Computed values

aluminium nitride, oxygen–lithium defect pair (ON–LiAl), charge 0, spin 1/2, about Cs symmetry, nucleus: Al with 4 N at 1.87 to 1.91 Å, 1.89 Å from the atom with the most spin, mean of 2 alike
functional: DD-PBE0 on HSE06 geometries
remark: the isotropic part lacks core polarization
²⁷Al Fermi contact coupling A$_{iso}$: -26.4 MHz
b(²⁷Al) = (A$_∥$ − A$_{iso}$)/2: 0.98 MHz

corundum (aluminium oxide), gold in an interstitial position (Au$_\text{i}$), charge 0, spin 1/2, about C1 symmetry, nucleus: Al with 5 O at 1.77 to 1.99 Å, 2.41 Å from the atom with the most spin
functional: DD-PBE0 on HSE06 geometries
remark: this charge is never the stable one; the isotropic part lacks core polarization
²⁷Al Fermi contact coupling A$_{iso}$: 69.7 MHz
b(²⁷Al) = (A$_∥$ − A$_{iso}$)/2: 4.70 MHz